DFT results

Pd5AgP (space group P4/mmm) by r2SCAN -> lattice constant a 3.937 Å, lattice constant c 6.919 Å, density 10.39 g/cm³, mean distance to the nearest neighbour 2.516 Å
trigonal Ti3Re8Al (space group P3m1, No. 156), biaxial ε∥ = +3%, (0001) plane by r2SCAN -> lattice constant a 5.302 Å, lattice constant c 8.143 Å, density 13.90 g/cm³, mean distance to the nearest neighbour 2.671 Å, shortest distance from Al to its first shell of neighbours 2.947 Å, longest distance from Al to its first shell of neighbours 3.223 Å
PbHgS2 (space group Amm2), at 4 GPa by r2SCAN+rVV10 -> lattice constant a 4.157 Å, lattice constant b 3.770 Å, lattice constant c 11.20 Å, density 8.932 g/cm³, mean distance to the nearest neighbour 2.693 Å, mean distance from the S site to its first shell of neighbours 2.967 Å
Nb2V3Fe (space group R-3m), -0.8% biaxial strain in the (0001) plane by r2SCAN -> lattice constant a 4.987 Å, lattice constant c 12.01 Å, density 7.597 g/cm³, mean distance to the nearest neighbour 2.601 Å, shortest distance from V to its first shell of neighbours 2.466 Å, longest distance from V to its first shell of neighbours 2.494 Å